We ran r²SCAN+rVV10 on AgCdAlTe$_3$ [I-42d] (temperature: 300) and found that its phonon thermal conductivity κ$_{ph}$ in the direction where it is highest, from the Boltzmann equation with r2SCAN at 300 K is 1.66 W/m·K, its isotopically pure average lattice thermal conductivity at 300 K (r2SCAN, BTE) is 1.58 W/m·K, its four-phonon contribution to the total scattering rate of heat-carrying phonons at 300 K (BTE, r2SCAN) is 21.7 %, its phonon MFP at 50% of cumulative κ$_L$ at 300 K from the Boltzmann transport equation with r2SCAN is 118.4 nm, its r2SCAN phonon thermal conductivity in the a direction at 300 K from Boltzmann transport theory is 1.66 W/m·K and its BTE-calculated b-direction phonon thermal conductivity κ$_{ph}$ at 300 K in r2SCAN is 1.66 W/m·K.

When CuPt-ordered Ga$_2$AsP [R3m] is calculated with DFT-r2SCAN, the phonon thermal conductivity κ$_{ph}$ in the direction where it is highest, from the Boltzmann equation with r2SCAN at 300 K is 43.44 W/m·K and the r2SCAN isotope effect P = (κ$_{pure}$ − κ$_{nat}$)/κ$_{nat}$ on the lattice thermal conductivity at 300 K is 2.86 %.

We ran DFT-r2SCAN on Li$_2$SiSe$_3$ [Cmc2$_1$] and found that its phonon thermal conductivity κ$_{ph}$ in the direction where it is highest, from the Boltzmann equation with r2SCAN at 300 K is 4.06 W/m·K.

When Mg$_3$HgTe$_4$ [P-43m] is calculated with DFT-r2SCAN, the phonon thermal conductivity κ$_{ph}$ in the direction where it is highest, from the Boltzmann equation with r2SCAN at 300 K is 2.54 W/m·K.

When ZnHfN$_2$ [Pna2$_1$] (temperature: 300, grain: 20) is calculated with DFT-r2SCAN, the phonon thermal conductivity κ$_{ph}$ in the direction where it is highest, from the Boltzmann equation with r2SCAN at 300 K is 17.32 W/m·K, the isotopically pure average lattice thermal conductivity at 300 K (r2SCAN, BTE) is 16.98 W/m·K, the four-phonon contribution to the total scattering rate of heat-carrying phonons at 300 K (BTE, r2SCAN) is 4.7 %, the phonon MFP at 50% of cumulative κ$_L$ at 300 K from the Boltzmann transport equation with r2SCAN is 81.7 nm, the r2SCAN phonon thermal conductivity in the a direction at 300 K from Boltzmann transport theory is 16.31 W/m·K and the BTE-calculated b-direction phonon thermal conductivity κ$_{ph}$ at 300 K in r2SCAN is 14.81 W/m·K.

When CdGa$_4$Sb$_4$S [R3m] is calculated with r²SCAN+rVV10, the phonon thermal conductivity κ$_{ph}$ in the direction where it is highest, from the Boltzmann equation with r2SCAN at 300 K is 14.33 W/m·K.

We ran DFT-r2SCAN on ZnGeAsP [Cc] (temperature: 300) and found that its phonon thermal conductivity κ$_{ph}$ in the direction where it is highest, from the Boltzmann equation with r2SCAN at 300 K is 23.88 W/m·K, its isotopically pure average lattice thermal conductivity at 300 K (r2SCAN, BTE) is 23.40 W/m·K, its four-phonon contribution to the total scattering rate of heat-carrying phonons at 300 K (BTE, r2SCAN) is 8.0 %, its phonon MFP at 50% of cumulative κ$_L$ at 300 K from the Boltzmann transport equation with r2SCAN is 264.3 nm, its r2SCAN phonon thermal conductivity in the a direction at 300 K from Boltzmann transport theory is 22.60 W/m·K and its BTE-calculated b-direction phonon thermal conductivity κ$_{ph}$ at 300 K in r2SCAN is 21.13 W/m·K.

When La$_3$GaO$_6$ [Cmc2$_1$] is calculated with DFT-r2SCAN, the phonon thermal conductivity κ$_{ph}$ in the direction where it is highest, from the Boltzmann equation with r2SCAN at 300 K is 4.19 W/m·K.

When Hg2GeSiP4 [I-4] is calculated with r²SCAN+rVV10, the phonon thermal conductivity κ$_{ph}$ in the direction where it is highest, from the Boltzmann equation with r2SCAN at 300 K is 2.84 W/m·K.

We ran DFT-r2SCAN on YHfCoAs$_2$ [P6$_3$mc] and found that its phonon thermal conductivity κ$_{ph}$ in the direction where it is highest, from the Boltzmann equation with r2SCAN at 300 K is 9.16 W/m·K and its r2SCAN isotope effect P = (κ$_{pure}$ − κ$_{nat}$)/κ$_{nat}$ on the lattice thermal conductivity at 300 K is 0.41 %.

When Pb3GeO5 [P21] is calculated with DFT-r2SCAN, the phonon thermal conductivity κ$_{ph}$ in the direction where it is highest, from the Boltzmann equation with r2SCAN at 300 K is 1.00 W/m·K.

We ran DFT-r2SCAN on YAuO$_2$ [P6$_3$/mmc] and found that its phonon thermal conductivity κ$_{ph}$ in the direction where it is highest, from the Boltzmann equation with r2SCAN at 300 K is 9.05 W/m·K and its r2SCAN isotope effect P = (κ$_{pure}$ − κ$_{nat}$)/κ$_{nat}$ on the lattice thermal conductivity at 300 K is 0.04 %.

We ran DFT-r2SCAN on rhombohedral tetraaluminium tricarbide (temperature: 300, grain: 1) and found that its phonon thermal conductivity κ$_{ph}$ in the direction where it is highest, from the Boltzmann equation with r2SCAN at 300 K is 28.52 W/m·K, its isotopically pure average lattice thermal conductivity at 300 K (r2SCAN, BTE) is 28.48 W/m·K, its four-phonon contribution to the total scattering rate of heat-carrying phonons at 300 K (BTE, r2SCAN) is 4.1 %, its phonon MFP at 50% of cumulative κ$_L$ at 300 K from the Boltzmann transport equation with r2SCAN is 54.0 nm, its r2SCAN phonon thermal conductivity in the a direction at 300 K from Boltzmann transport theory is 28.52 W/m·K and its BTE-calculated b-direction phonon thermal conductivity κ$_{ph}$ at 300 K in r2SCAN is 28.52 W/m·K.

When aluminium monoselenide (AlSe) [R3m] is calculated with r²SCAN+D4, the phonon thermal conductivity κ$_{ph}$ in the direction where it is highest, from the Boltzmann equation with r2SCAN at 300 K is 36.76 W/m·K.

When CuAl$_2$AsSe$_2$ [I-4m2] is calculated with DFT-r2SCAN, the phonon thermal conductivity κ$_{ph}$ in the direction where it is highest, from the Boltzmann equation with r2SCAN at 300 K is 9.98 W/m·K.

When CuBe2GaSe4 [I-42m] is calculated with DFT-r2SCAN, the phonon thermal conductivity κ$_{ph}$ in the direction where it is highest, from the Boltzmann equation with r2SCAN at 300 K is 17.82 W/m·K.